Simulation summary

At the r²SCAN level, an In atom (bonded to 5 O; 3.82 Å from the defect) at interstitial H (charge -1; as a hydroxyl; nearest metals Zn at 2.2 Å, Ga at 2.4 Å, Ga at 2.6 Å, In at 2.7 Å and Ga at 3.1 Å) in amorphous InGaZnO4 (remark: such values missed their lab check, which had only other elements; a learned potential made the glass; the structure isn't a minimum in HSE06; metals trap two of the electrons, and in HSE06 such forms are almost never as stable as charge +1; includes a lasting rearrangement of the glass) shows a C_Q (e²qQ/h) of ¹¹⁵In of -62 MHz and an EFG tensor asymmetry of 0.65.
At the r²SCAN level, a cobalt atom occupying a scandium lattice site (CoSc) in Al₃Sc (Pm3̄m, no. 221) shows a Bader charge on Co of -2.54 e, a Co magnetic moment of 0.0 μ_B, a trace of the relaxation volume tensor of -6.6 Å³ and a shortest Co-Al interatomic distance of 2.39 Å.
According to rev-vdW-DF2, CH₂F₂(ads) on Rh(111) has an internal F-C bond length of the adsorbate of 1.37 Å and an internal C-H bond length of the adsorbate of 1.10 Å.
According to rev-vdW-DF2//r²SCAN+rVV10, CO₂/Si(100)-(2×1) with OH and H on opposite ends of each dimer and every OH on the same side of the row (molecular adsorbate, areal density 0.85 nm⁻²) (remark: not checked against measurements; at best metastable, as a reacted form is lower in r2SCAN+rVV10) has a binding energy to the surface (negative if bound) of -0.26 eV.
According to PBEsol ΔSCF on r²SCAN+rVV10 geometries, an F atom (bonded to Si, and to Ru of the surface) of intact adsorbed SiMe3F on 0.25 ML O(hcp)/Ru(0001)-(2×2) (at a coverage of 0.99/nm²) (remark: its lab check passed, but had no case like this) has a F 1s core-level binding energy relative to E_F (calibrated against one experimental peak) of 686.01 eV.
At the transition-state theory on RPBE//r²SCAN+rVV10 level, the etch step (*O)3SiCl + H2O(g) → (*O)3Si(OH) + HCl(g) (H2O replacing Cl) on (101) surface of α-cristobalite SiO₂ with 4.9 Cl/nm² (surface unit cell of 1.63 nm²) (remark: r2SCAN+rVV10 missed its lab check on barriers; a higher saddle may lie on the way) shows a log10 r (r in s⁻¹ per free site) from the gas phase at 1 Torr, 25 °C of -16.7, a log10 r (r in s⁻¹ per free site) from the gas phase at 1 Torr, 250 °C of -8.6 and a log10 r (r in s⁻¹ per free site) from the gas phase at 1 Torr, 600 °C of -4.3.
At the ωB97M-V//r²SCAN+rVV10 level, the reaction [C2F3O2]* + HfCl4 → Cl* + [C2F3O2]HfCl3 at a full inhibitor layer of CF3COOH (bound by CF3COOH + NH2* → C2O2F3* + NH3; 3.4 per nm²), less one molecule per cell, on amorphous Si₃N₄ with surface densities of 4.3 NH₂ and 4.3 NH per nm² (1.16 nm² surface unit cell) (remark: not checked against measurements; its edge-sharing tetrahedra may be unusually reactive; one patch of a glass that a learned potential made; the slab has a lower form) shows a TS energy relative to separated reactants of 0.84 eV, a transition-state energy relative to the adsorbed state of 2.01 eV, an energy of the adsorbed products relative to the separated reactants of 0.07 eV and a ΔE, separated reactants → separated products of 0.40 eV.
According to HSE06, a carbon atom occupying an oxygen lattice site (CO) in o-HfO₂ (Pca2₁, no. 29) (charge +1, spin 1/2, on the O site with 4 Hf at a mean 2.18 Å, about C1 symmetry, nucleus: Hf with 6 O at 2.02 to 2.35 Å and 1 C at 2.51 Å, 2.51 Å from the atom with the most spin) (remark: the electron may be partly the host's own; the isotropic part lacks core polarization) has an isotropic hyperfine coupling constant of ¹⁷⁷Hf of 28.9 MHz and a ¹⁷⁷Hf dipolar HFC A_dip (A∥ = A_iso + 2A_dip) of 6.93 MHz.